DFT results

| compound | system | theory | remark | result |
|---|---|---|---|---|
| amorphous ternary oxide containing indium and zinc in a mole ratio of 1 to 2 | In atom (bonded to 5 O; 2.91 Å from the defect) at interstitial H (charge -1; as H on metal; nearest metals Zn at 1.7 Å, Zn at 1.8 Å, In at 2.9 Å, Zn at 3.0 Å and Zn at 3.2 Å) | HSE06 on r2SCAN geometries | such values missed their lab check, which had only other elements; a learned potential made the glass; usually not the lowest form at this charge | C_Q(¹¹⁵In) -191 MHz |
| amorphous InGaZnO<sub>4</sub> cooled from the melt at 3 K/ps | In atom (bonded to 6 O; 2.72 Å from the defect) at interstitial H (charge -1; as a hydroxyl; nearest metals Zn at 2.5 Å, In at 2.6 Å, In at 2.7 Å, In at 2.7 Å and In at 2.7 Å) | HSE06 on r2SCAN geometries | such values missed their lab check, which had only other elements; a learned potential made the glass; metals trap two of the electrons, and in HSE06 such forms are almost never as stable as charge +1; includes a lasting rearrangement of the glass | C_Q(¹¹⁵In) -144 MHz |
| amorphous ternary oxide containing indium and gallium in a mole ratio of 1 to 2 | In atom (bonded to 4 O; to 5 O without the defect; 2.68 Å from the defect) at interstitial H (charge -1; as H on metal; nearest metals Ga at 1.8 Å, In at 2.0 Å, In at 2.7 Å, Ga at 3.2 Å and In at 3.4 Å) | r²SCAN | such values missed their lab check, which had only other elements; a learned potential made the glass; usually not the lowest form at this charge | C_Q(¹¹⁵In) 392 MHz; η<sub>Q</sub> 0.28 |
| amorphous multicomponent oxide with In, Ga and Zn cations in a mole ratio of 3:1:1 | In atom (bonded to 4 O; to 5 O without the defect; 2.55 Å from the defect) at an O vacancy (charge 0; the missing O was bonded to 2 In and 2 Zn; nearest metals Zn at 1.6 Å, Zn at 1.8 Å, In at 1.8 Å, In at 2.5 Å and Zn at 3.7 Å) | HSE06 on r2SCAN geometries | such values missed their lab check, which had only other elements; a learned potential made the glass | C_Q(¹¹⁵In) 264 MHz |
| amorphous ternary oxide containing indium and zinc in a mole ratio of 5 to 1 | In atom (bonded to 6 O; 2.09 Å from the defect) at an O vacancy (charge +2; the missing O was bonded to 3 In; nearest metals In at 1.9 Å, In at 2.1 Å, In at 3.0 Å, In at 3.6 Å and In at 3.7 Å) | r²SCAN | such values missed their lab check, which had only other elements; a learned potential made the glass; includes a lasting rearrangement of the glass | C_Q(¹¹⁵In) 177 MHz; η<sub>Q</sub> 0.48 |
| amorphous multicomponent oxide with In, Ga and Zn cations in a mole ratio of 1:1:4 | In atom (bonded to 5 O; to 6 O without the defect; 3.01 Å from the defect) at an O vacancy holding one H (charge +1; as H on metal; the missing O was bonded to 2 In and 2 Zn; nearest metals In at 1.9 Å, Zn at 2.0 Å, Zn at 2.2 Å, In at 3.0 Å and Ga at 3.0 Å) | LAK on r2SCAN geometries | such values missed their lab check, which had only other elements; a learned potential made the glass | C_Q(¹¹⁵In) 210 MHz |
| amorphous ternary oxide containing indium and gallium in a mole ratio of 3 to 1 | In atom (with a share of the trapped electrons; neighbours O at 2.15, 2.23 and 2.44 Å; H at 1.99 Å; nearest metal In at 2.95 Å; 1.55 Å from the defect) at an O vacancy with one H 2.6 Å away (charge -1; as H on metal; the missing O was bonded to 3 In; the metals nearest to the vacant site are In at 1.6 Å, In at 2.2 Å, In at 2.5 Å, In at 2.8 Å and Ga at 3.0 Å) | HSE06 on r2SCAN geometries | such values missed their lab check, which had only other elements; a learned potential made the glass; it may ionize in a larger cell; metals trap two of the electrons, and in HSE06 such forms are almost never as stable as charge +1 | C_Q(¹¹⁵In) -336 MHz; η<sub>Q</sub> 0.53 |
| amorphous multicomponent oxide with In, Ga and Zn cations in a mole ratio of 2:1:3 | In atom (bonded to 6 O; 3.96 Å from the defect) at an O vacancy (charge 0; the missing O was bonded to 2 In and 2 Zn; nearest metals In at 1.6 Å, Zn at 1.8 Å, In at 2.3 Å, Zn at 2.5 Å and Zn at 3.4 Å) | LAK on r2SCAN geometries | such values missed their lab check, which had only other elements; a learned potential made the glass | C_Q(¹¹⁵In) 142 MHz |
| amorphous multicomponent oxide with In, Ga and Zn cations in a mole ratio of 1:4:1 | In atom (bonded to 6 O; 3.69 Å from the defect) at an O vacancy (charge 0; the missing O was bonded to 1 In, 2 Ga and 1 Zn; nearest metals Ga at 1.5 Å, Zn at 1.7 Å, Ga at 2.3 Å, In at 2.3 Å and Ga at 3.5 Å) | LAK on r2SCAN geometries | such values missed their lab check, which had only other elements; a learned potential made the glass | C_Q(¹¹⁵In) -301 MHz |
| amorphous In-Ga oxide (In:Ga = 1:1) | In atom (bonded to 5 O; 3.78 Å from the defect) at interstitial H (charge -1; as H on metal; nearest metals In at 1.8 Å, In at 2.0 Å, Ga at 3.1 Å, Ga at 3.5 Å and Ga at 3.7 Å) | r²SCAN | such values missed their lab check, which had only other elements; a learned potential made the glass; usually not the lowest form at this charge | C_Q(¹¹⁵In) -133 MHz; η<sub>Q</sub> 0.52 |
| amorphous multicomponent oxide with In, Ga and Zn cations in a mole ratio of 4:2:3 | In atom (bonded to 5 O; 3.38 Å from the defect) at an O vacancy (charge +2; the missing O was bonded to 4 In; nearest metals In at 2.3 Å, In at 2.5 Å, In at 2.6 Å, Zn at 3.2 Å and In at 3.4 Å) | r²SCAN | such values missed their lab check, which had only other elements; a learned potential made the glass; the sign means little, as η is near 1 | C_Q(¹¹⁵In) -355 MHz; η<sub>Q</sub> 0.96 |
| amorphous-phase In<sub>2</sub>O<sub>3</sub> | In atom (bonded to 6 O at 2.10 to 2.29 Å) (the lower in coupling of 2 such), defect-free, quenched sample 7 | LAK on r2SCAN geometries | such values missed their lab check, which had only other elements; a learned potential made the glass | C_Q(¹¹⁵In) 91 MHz |
| amorphous multicomponent oxide with In, Ga and Zn cations in a mole ratio of 10:1:1 | In atom (bonded to 5 O; 3.77 Å from the defect) at interstitial H (charge +1; as a hydroxyl; nearest metals In at 2.6 Å, Ga at 2.7 Å, In at 2.7 Å, In at 3.3 Å and In at 3.4 Å) | HSE06 on r2SCAN geometries | such values missed their lab check, which had only other elements; a learned potential made the glass; includes a lasting rearrangement of the glass | C_Q(¹¹⁵In) 228 MHz |
| amorphous ternary oxide containing indium and gallium in a mole ratio of 2 to 1 | In atom (bonded to 5 O; 3.04 Å from the defect) at interstitial H (charge -1; as a hydroxyl; nearest metals Ga at 2.4 Å, In at 2.6 Å, Ga at 2.8 Å, In at 3.0 Å and In at 3.1 Å) | r²SCAN | such values missed their lab check, which had only other elements; a learned potential made the glass; metals trap two of the electrons, and in HSE06 such forms are almost never as stable as charge +1 | C_Q(¹¹⁵In) 330 MHz; η<sub>Q</sub> 0.11 |
| amorphous ternary oxide containing indium and zinc in a mole ratio of 2 to 1 | In atom (bonded to 5 O; 3.02 Å from the defect) at interstitial H (charge -1; as H on metal; nearest metals Zn at 1.7 Å, In at 2.1 Å, In at 3.0 Å, Zn at 3.3 Å and In at 3.9 Å) | HSE06 on r2SCAN geometries | such values missed their lab check, which had only other elements; a learned potential made the glass; usually not the lowest form at this charge | C_Q(¹¹⁵In) 290 MHz |
| amorphous multicomponent oxide with In, Ga and Zn cations in a mole ratio of 5:1:3 | In atom (bonded to 5 O; 3.57 Å from the defect) at interstitial H (charge -1; as a hydroxyl; nearest metals Zn at 2.6 Å, In at 2.6 Å, Ga at 2.6 Å, Zn at 2.6 Å and Ga at 2.7 Å) | LAK on r2SCAN geometries | such values missed their lab check, which had only other elements; a learned potential made the glass; it may ionize in a larger cell; metals trap two of the electrons, and in HSE06 such forms are almost never as stable as charge +1; includes a lasting rearrangement of the glass; the sign means little, as η is near 1 | C_Q(¹¹⁵In) -221 MHz |
| amorphous In-Ga-Zn oxide (In:Ga:Zn = 1:2:1) | In atom (bonded to 5 O; 2.86 Å from the defect) at interstitial H (charge +1; as a hydroxyl; nearest metals Zn at 2.2 Å, Zn at 2.6 Å, Ga at 2.7 Å, Ga at 2.8 Å and In at 2.9 Å) | HSE06 on r2SCAN geometries | such values missed their lab check, which had only other elements; a learned potential made the glass; the sign means little, as η is near 1 | C_Q(¹¹⁵In) 326 MHz |
| amorphous ternary oxide containing indium and zinc in a mole ratio of 1 to 1 | In atom (bonded to 5 O at 2.02 to 2.20 Å), defect-free, quenched sample 6 | LAK on r2SCAN geometries | such values missed their lab check, which had only other elements; a learned potential made the glass | C_Q(¹¹⁵In) 310 MHz |
| amorphous multicomponent oxide with In, Ga and Zn cations in a mole ratio of 3:2:1 | In atom (bonded to 5 O; 3.20 Å from the defect) at an O vacancy (charge 0; the missing O was bonded to 3 In and 1 Zn; nearest metals In at 1.9 Å, Zn at 1.9 Å, In at 2.1 Å, In at 3.2 Å and Zn at 3.5 Å) | r²SCAN | such values missed their lab check, which had only other elements; a learned potential made the glass; it may ionize in a larger cell | C_Q(¹¹⁵In) 321 MHz; η<sub>Q</sub> 0.35 |
| amorphous multicomponent oxide with In, Ga and Zn cations in a mole ratio of 2:1:2 | In atom (bonded to 6 O at 2.14 to 2.29 Å), defect-free, quenched sample 7 | r2SCAN with semicore states | such values missed their lab check, which had only other elements; a learned potential made the glass | C_Q(¹¹⁵In) 97 MHz |
| amorphous In-Ga oxide (In:Ga = 1:5) | In atom (bonded to 6 O; 3.34 Å from the defect) at interstitial H (charge -1; as H on metal; nearest metals Ga at 1.6 Å, In at 2.0 Å, In at 3.3 Å, Ga at 3.4 Å and Ga at 3.5 Å) | HSE06 on r2SCAN geometries | such values missed their lab check, which had only other elements; a learned potential made the glass; usually not the lowest form at this charge | C_Q(¹¹⁵In) -146 MHz |
| amorphous multicomponent oxide with In, Ga and Zn cations in a mole ratio of 2:1:1 | In atom (bonded to 5 O; to 6 O without the defect; 2.52 Å from the defect) at an O vacancy (charge +2; the missing O was bonded to 3 In and 1 Ga; nearest metals In at 2.2 Å, In at 2.3 Å, Ga at 2.4 Å, In at 2.5 Å and In at 3.3 Å) | HSE06 on r2SCAN geometries | such values missed their lab check, which had only other elements; a learned potential made the glass | C_Q(¹¹⁵In) -150 MHz |
| amorphous multicomponent oxide with In, Ga and Zn cations in a mole ratio of 2:3:1 | In atom (neighbours O at 2.13, 2.14, 2.14, 2.21 and 2.21 Å; H at 1.92 Å; nearest metal Ga at 3.17 Å; 1.92 Å from the defect) at interstitial H (charge -1; as H on metal; nearest metals In at 1.9 Å, In at 1.9 Å, In at 2.8 Å, Ga at 3.0 Å and Ga at 3.1 Å) | LAK on r2SCAN geometries | such values missed their lab check, which had only other elements; a learned potential made the glass; usually not the lowest form at this charge; includes a lasting rearrangement of the glass | C_Q(¹¹⁵In) 127 MHz; η<sub>Q</sub> 0.44 |
| amorphous In-Ga-Zn oxide (In:Ga:Zn = 1:1:2) | In atom (bonded to 5 O; 2.39 Å from the defect) at interstitial H (charge -1; as a hydroxyl; nearest metals Zn at 2.2 Å, In at 2.4 Å, Zn at 2.4 Å, Zn at 2.7 Å and Zn at 3.0 Å) | r²SCAN | such values missed their lab check, which had only other elements; a learned potential made the glass; it may ionize in a larger cell; metals trap two of the electrons, and in HSE06 such forms are almost never as stable as charge +1 | C_Q(¹¹⁵In) 83 MHz; η<sub>Q</sub> 0.74 |